r²SCAN+rVV10 gives the reaction Si-N + HF → Si-F + H-N of one molecule with one Si-N bond in hydrogenated amorphous silicon carbonitride (SiCN:H) with 39% H (modelled as Si36N22C28H54) (at one 1.77 Å bond picked as typical, with the attacked Si bonded to 1 N and 3 C, and the leaving N to 3 Si at angles of 113° and 119° to the bond, in the product) (remark: the glass is a bond-switching model) a d(Si–N) between the attacked and leaving atoms of 3.26 Å, a Si···F separation of the attacked centre and the guest molecule's F of 1.63 Å, a distance between the F of the molecule and the transferred H of 1.89 Å and a separation between the departing nitrogen and the hydrogen being transferred of 1.02 Å.